[r2SCAN+rVV10] Pd3 Se1 (P1, #1), neutral Pd vacancy defect (9-fold site), 32-atom supercell, Se-rich conditions: formation energy = 0.55 eV
[HSE06] Cu6 S8 Se4 Sn3 Zn3 (Cm, #8): calculated widest gap near the Fermi level = 1.017 eV, calculated gap between filled and empty levels = 1.017 eV
[LDA] As1 Ge2 P3 Zn2 (C2, #5): volume = 20.0 Å³/atom
[PBEsol] Sc4InBiN2 (P-6m2): bulk modulus = 108 GPa